{"formula": "Nb2FeIr2CoAl2", "sg": "P-4m2", "xc": "HSE06", "net spin moment [μ_B/atom]": 0.62}
{"formula": "Co6CuAg", "sg": "Pmm2", "xc": "r2SCAN", "net spin moment [μ_B/atom]": 1.42}
{"formula": "Fe-Pd-Pt-Ni compound FePdPt2Ni4", "sg": "P-4m2", "xc": "PBEsol", "net spin moment [μ_B/atom]": 0.83}
{"formula": "GdNbO4", "sg": "C2/c", "xc": "r2SCAN", "net spin moment [μ_B/atom]": 1.17}
{"formula": "Fe2Mn3Pt2Ni", "sg": "Pmm2", "case": "+1.5% biaxial strain in the (001) plane", "xc": "PBEsol", "net spin moment [μ_B/atom]": 1.61}
{"formula": "W-Mo-Co compound WMo2Co2", "sg": "I4mm", "xc": "v2-sregTM", "net spin moment [μ_B/atom]": 0.39}
{"formula": "Sr3NbFe2O9 (strontium niobium iron oxide)", "sg": "P-3m1", "xc": "PBEsol+SOC", "net spin moment [μ_B/atom]": 0.44}
{"formula": "Co2Pt2Ni3", "sg": "Cm", "xc": "PBEsol", "net spin moment [μ_B/atom]": 0.90}
{"formula": "Mn-Fe-Pt-Ni compound Mn4Fe2PtNi3", "sg": "P4mm", "xc": "r2SCAN", "remark": "doubtful: it relaxed to a cell whose proportions differ from the given one's by over 8%", "net spin moment [μ_B/atom]": 2.34}
{"formula": "Mo-Au-Ni compound MoAu4Ni3", "sg": "I4/mmm", "case": "under 6 GPa", "xc": "PBEsol", "net spin moment [μ_B/atom]": 0.04}
{"formula": "Ni-Fe-Co-Pd compound Ni2Fe2Co2Pd", "sg": "Pm", "case": "46% unlike-species pairs, Pm ordering", "xc": "PBEsol", "net spin moment [μ_B/atom]": 1.44}
{"formula": "RuCoCuAl", "sg": "P4mm", "case": "+4.5% shear strain between [001] and [110]", "xc": "LDA", "net spin moment [μ_B/atom]": 0.36}
{"formula": "TiMn2Te6 (titanium manganese telluride)", "sg": "C2/m", "case": "sheared by +3% between the [010] and [001] axes", "xc": "HSE06", "net spin moment [μ_B/atom]": 0.67}
{"formula": "ZnMnO3 (zinc manganese oxide)", "sg": "Cmcm", "xc": "vdW-DF2", "net spin moment [μ_B/atom]": 0.60}
{"formula": "Fe-Co-Sn compound Fe4CoSn2", "sg": "R-3m", "xc": "r2SCAN", "net spin moment [μ_B/atom]": 1.68}
{"formula": "CsLiFeS2 (cesium lithium iron sulfide)", "sg": "Cmme", "case": "120-degree spiral spin configuration", "xc": "PBEsol", "net spin moment [μ_B/atom]": 0.00}
{"formula": "Ti-Co-Zn compound Ti8CoZn3", "sg": "P4/mmm", "case": "sheared by +3% between the [110] and [001] axes", "xc": "r2SCAN", "net spin moment [μ_B/atom]": 0.04}
{"formula": "KMnF3 (potassium manganese fluoride)", "sg": "I4/mcm", "case": "+3% uniaxial deformation along [001]", "xc": "r2SCAN", "remark": "not the ground state", "net spin moment [μ_B/atom]": 1.00}
{"formula": "KTiF2Cl2", "sg": "P4/mmm", "xc": "r2SCAN", "net spin moment [μ_B/atom]": 0.17}
{"formula": "SrMnBi2", "sg": "I-4m2", "case": "at 1.5 GPa", "xc": "N12", "net spin moment [μ_B/atom]": 0.00}
{"formula": "Pb2CrWO6 (lead chromium tungsten oxide)", "sg": "Fm-3m", "xc": "r²SCAN+rVV10", "net spin moment [μ_B/atom]": 0.20}
{"formula": "MnB2 (manganese boride)", "sg": "P6/mmm", "case": "-1.2% uniaxial deformation along [0001]", "xc": "LDA", "net spin moment [μ_B/atom]": 0.00, "experimental value": "unstrained MnB2 (AlB2 type, P6/mmm): saturation moment per atom 0.0633 μB"}
{"formula": "Ba5V5O14 (barium vanadium oxide)", "sg": "P-3m1", "xc": "r2SCAN", "net spin moment [μ_B/atom]": 0.29}
{"formula": "CuAl2-type FeGe2", "xc": "BEEF-vdW", "net spin moment [μ_B/atom]": 0.42}